r2SCAN on r2SCAN+rVV10 geometries gives a surface Zn atom (bonded to 4 O; 1.2 Å below the adsorbate-free surface's top heavy atom; one of 2 alike) beside the adsorbed product of the step O-H* + In(acac)3 → O-In(acac)2* + Hacac on hydroxylated (0001) surface of wurtzite ZnO with 5.6 bridging OH groups per nm² (0.92 nm⁻² coverage) (remark: the slab has an unscreened polarization field; the product may have lower forms) a Zn Bader charge (ground state) of 1.29 e, a QTAIM charge of Zn in the presence of the core hole, including the hole's charge of 1.85 e and a spread of the Zn 2p3/2 initial-state shifts across like atoms (highest minus lowest) of 0.27 eV.